First-principles data

Formula  Space group  Functional  Remark  ΔE_f [eV per atom]
monoclinic Y4GaSi3  Cm, no. 8  r2SCAN+rVV10  doubtful: it includes the strain energy of another functional's geometry  -0.92
orthorhombic Ga2Al2In3P7  Imm2, no. 44  PET-OMat-S (machine-learned potential)  -  -0.39
tetragonal BaAgGa3  I-4m2, no. 119  TM  -  -0.40
hexagonal MoSeTe  P63mc, no. 186  r2SCAN+rVV10  -  -0.31
Hg4BrCl5I2  Fmm2  PBEsol+D3(BJ)  doubtful: it includes the strain energy of another functional's geometry  -0.68
trigonal CdHg3Zn4S8  P3m1, no. 156  DFT (PBEsol)  -  -0.54
rhombohedral In2Al3As4P  R3m, no. 160  PET-OMAD-S (machine-learned potential)  -  -0.32
YScGe2O7  C2  optB88-vdW  doubtful: it includes the strain energy of another functional's geometry  -2.72